Simulation summary

B3 magnesium telluride was studied in PBEsol, with HSE06's band energies, where its acoustic-phonon contribution to the hole resistivity, to the nearest 5% equals 15 %, its τ_m (holes) equals 19 fs, its hole mobility μ_h along the most favorable axis, calculated with full matrix elements equals 35 cm²/Vs, its absolute value of the Seebeck coefficient S at p = 10¹⁸ cm⁻³ (p-type, same model) equals 490 μV K⁻¹, its hole density-of-states effective mass (HSE06 bands) equals 1.47 m0 and its hole weighted mobility μ_w (mobility × DOS mass^(3/2)) equals 62 cm²/Vs.
The (001) surface plane of monoclinic Nb-Mo compound NbMo4 (C2/m) was studied in r²SCAN, where its E_vac − E_F equals 3.8 eV.
trigonal lead europium iodide (Pb2EuI6) (P-31m) (temperature: 300) was studied in Boltzmann equation in r2SCAN+rVV10, where its average frequency-normalised phonon linewidth at 300 K (Boltzmann transport, r2SCAN) equals 3.46 % and its Wigner coherence term as a fraction of the total lattice thermal conductivity at 300 K (r2SCAN, Boltzmann transport) equals 10.16 %.
CrVO4-type vanadium(III) phosphate was studied in r2SCAN+U, where its net spin moment equals 0.0 μ_B/atom.
tetragonal barium gold zinc germanide (BaAuZn2Ge) (I4mm) was studied in Eliashberg theory (on r2SCAN's linear response, with PBEsol's spin-orbit correction), where its Sommerfeld coefficient γ (r2SCAN, SOC-corrected where applicable) equals 5.69 mJ/(mol K²), its anisotropic Eliashberg Tc with the r2SCAN functional (incl. SOC correction, if any) equals 0.5 K, its electron-phonon coupling strength equals 0.471, its r2SCAN-based isotropic Migdal–Eliashberg critical temperature corrected for spin-orbit interaction where applicable equals 0.5 K, its defect-free London length λ_L calculated with r2SCAN, including the spin-orbit correction if any equals 50 nm and its clean-limit coherence length (r2SCAN, with any SOC correction) equals 1514 nm.
Within Boltzmann equation in r2SCAN, In3GaO6 (R-3) is found to have a Wigner coherence term as a fraction of the total lattice thermal conductivity at 300 K (r2SCAN, Boltzmann transport) of 5.26 %, a ratio of largest to smallest principal lattice thermal conductivity at 300 K from the phonon Boltzmann equation at the r²SCAN level of 1.19, a lattice thermal conductivity along the least conductive direction at 300 K (BTE, r2SCAN) of 10.47 W/(m K), an average frequency-normalised phonon linewidth at 300 K (Boltzmann transport, r2SCAN) of 1.96 % and a r2SCAN direction-averaged lattice thermal conductivity κ_L at 300 K of 11.79 W/(m K).
Within r²SCAN, tetragonal Y2Be2GeO7 (P-421m) is found to have a mass density of 4.83 g/cm^3, an E_compound − E_competing phases of -20 meV atom⁻¹ and an atomization energy per atom of 6.43 eV per atom.
Ag2Al2TeSe3 (C2) was studied in r2SCAN with independent particles and HSE06's gap, at 589 nm, where its optical birefringence at λ = 589 nm (provided ħω is below the direct bandgap) equals 0.067 and its refractive index at 589 nm (for photon energies below the direct gap) equals 2.72.